Q: What does HSE06 with spin–orbit coupling give for valence-band holes in C4H14F5InN2 (space group Ibam) (remark: The holes are so heavy that they may hop rather than move in bands, which the calculation assumes)?
A: The maximum PF/τ at 300 K is 6.4 ×10¹⁰ W/(m K² s), the maximum PF/τ at 600 K is 8.6 ×10¹⁰ W/(m K² s) and the maximum PF/τ at 900 K is 9.2 ×10¹⁰ W/(m K² s).

Task: estimate the r2SCAN with spin–orbit coupling result for h-yttrium orthoferrite (space group P6_3/mmc).
Answer: m_orb(Fe) for M ∥ c 0.020 μB and Fe orbital moment for magnetization along the a axis 0.016 μB

Q: What does r²SCAN give for the 197Au Mössbauer resonance in HfPd6Au (space group P4/mmm)?
A: The Au quadrupole splitting is 0.18 mm/s, the principal component of the electric field gradient at the gold site is 1.69 ×10²¹ V/m² and the Au quadrupolar asymmetry parameter η_Q is 0.00.

Task: estimate the r²SCAN result for Ti3IrGa2 (space group P4/mmm).
Answer: principal component of the electric field gradient at the iridium site -23.0 ×10²¹ V/m², Ir quadrupolar asymmetry parameter η_Q 0.00, unsigned quadrupole coupling constant (QCC) of Ir 454 MHz and highest ν_NQR(Ir) 227 MHz

Q: What does HSE06 with spin–orbit coupling give for electrons as charge carriers in CuBe2GaS4 (space group I-42m)?
A: The thermoelectric power (TEP) at 300 K with doping of 1e+18 per cubic centimetre is -517 uV/K, the thermoelectric power (TEP) at 300 K with doping of 1e+19 per cubic centimetre is -322 uV/K, the thermoelectric power (TEP) at 300 K with doping of 1e+20 per cubic centimetre is -146 uV/K and the thermoelectric power (TEP) at 300 K with doping of 1e+21 per cubic centimetre is -45 uV/K.

Task: estimate the r2SCAN with spin–orbit coupling result for Cd5TeSe4 (space group P3m1) (remark: The undoped crystal's own electrons and holes change the coefficient by 10 μV/K or more up to 10¹⁹ per cm³ at 600 K and up to 10¹⁹ at 900 K, and the second set's often at heavier doping and lower temperature too. Those values, of which some even have their sign reversed, hang on the gap, and on giving electrons and holes the same relaxation time. r2SCAN usually makes a gap too narrow. HSE06 gives these bands a gap of 0.58 eV).
Answer: intrinsic Seebeck coefficient along the c axis at 300 K -494 uV/K, intrinsic Seebeck coefficient along the c axis at 600 K -304 uV/K and intrinsic Seebeck coefficient along the c axis at 900 K -238 uV/K

Q: What does r²SCAN give for Sr4Mg6F19 (space group I23) (T = 300 K)?
A: The 50% thermal conductivity accumulation frequency at 100 nm grain size is 49 1/cm and the 90% thermal conductivity accumulation frequency at 100 nm grain size is 356 1/cm.

Task: estimate the r2SCAN+rVV10 result for FrAuH2 (space group R-3m).
Answer: principal component of the electric field gradient at the gold site -102 ×10²¹ V/m², Au quadrupolar asymmetry parameter η_Q 0.00, unsigned quadrupole coupling constant (QCC) of Au 1354 MHz and highest ν_NQR(Au) 677 MHz

Task: estimate the r2SCAN+U shifted to the HSE06 gap result for Mn2CrV3(PO4)6 (space group P1).
Answer: E_onset (direct absorption, α = 10/μm) 1.91 eV

Q: What does r2SCAN+rVV10 give for SiO2(110) [I-42d] on top of hexagonal CdSe(11-20)?
A: The ideal work of separation is 0.19 J/m², the minimum interfacial distance is 2.70 Å and the interfacial dipole shift is -0.48 eV.

Q: What does HSE06 give for Co_Nb in a-Nb2O5 (averaged over sites) (remark: this method failed its lab check; a learned potential made the glass)?
A: The transition level ε(2-/3-) measured from the VBM is 2.28 eV and the transition level ε(2-/3-) measured down from the CBM is 2.03 eV.

Task: estimate the r2SCAN with spin–orbit coupling result for LuMn2 (space group Cmcm).
Answer: magnetic anisotropy energy density 1.77 MJ/m³ and magnetic anisotropy ΔE 0.30 meV per magnetic atom

Q: What does r²SCAN give for Mg4PdPt2 (space group R-3m)?
A: The principal component of the electric field gradient at the platinum site is 1.20 ×10²¹ V/m² and the Pt quadrupolar asymmetry parameter η_Q is 0.00.

Task: estimate the r2SCAN+U shifted to the HSE06 gap result for CuUF6 (space group P-1).
Answer: α at 589 nm (direct transitions only) 20 per μm

Task: estimate the r2SCAN with spin–orbit coupling result for ScNbIr2Sb2 (space group Pmn2_1) (remark: The undoped crystal's own electrons and holes change the coefficient by 10 μV/K or more up to 10¹⁸ per cm³ at 600 K and up to 10¹⁹ at 900 K, and the second set's often at heavier doping and lower temperature too. Those values, of which some even have their sign reversed, hang on the gap, and on giving electrons and holes the same relaxation time. HSE06 gives these bands a gap of 0.94 eV).
Answer: undoped Seebeck coefficient at 300 K -34 uV/K

Task: estimate the revTPSS result for kyawthuite (BiSbO4) (space group C2/c).
Answer: formation energy per atom -1.42 eV atom⁻¹

Task: estimate the HSE06 with spin–orbit coupling result for valence-band holes in thallium indium disulfide-III.
Answer: thermoelectric power (TEP) at 900 K with doping of 1e+21 per cubic centimetre 81 uV/K

Q: What does r2SCAN+rVV10 with HSE06 band edges give for Zr2Se(100) on SiO2(001) [P4_32_12] (remark: this method failed a lab check: a barrier's change between two metals on one substrate)?
A: The Φ_Bn is 2.93 eV and the Φ_Bp is 4.66 eV.

Q: What does r2SCAN+rVV10 shifted to the HSE06 gap give for Tl2U2HfSe6 (space group C2/m)?
A: The α at 589 nm (direct transitions only) is 13 per μm.

Task: estimate the r2SCAN with HSE06 band edges result for Gd_Ag in AgGeSbO5 (space group C2/c) (in the growth environment that most promotes this defect) (remark: further charges may be stable).
Answer: defect formation energy at mid-gap 0.01 eV

Task: estimate the HSE06 with spin–orbit coupling result for holes in InAsO3 (space group R3m).
Answer: maximum PF/τ at 300 K 30 ×10¹⁰ W/(m K² s), maximum PF/τ at 600 K 40 ×10¹⁰ W/(m K² s) and maximum PF/τ at 900 K 40 ×10¹⁰ W/(m K² s)

Task: estimate the r²SCAN result for RbFeIO6 (space group P312).
Answer: local magnetic moment on Fe 1.67 μB

Task: estimate the r²SCAN result for FeCoIr2 (space group P4/mmm).
Answer: principal component of the electric field gradient at the iridium site 10.7 ×10²¹ V/m², Ir quadrupolar asymmetry parameter η_Q 0.30, unsigned quadrupole coupling constant (QCC) of Ir 212 MHz and highest ν_NQR(Ir) 108 MHz

Task: estimate the r2SCAN+rVV10 with HSE06 band edges result for TiSe2(0001) on Sb2TeSe2(0001) (remark: this method failed a lab check: a barrier's change between two metals on one substrate).
Answer: Φ_Bn 0.21 eV and Φ_Bp 0.13 eV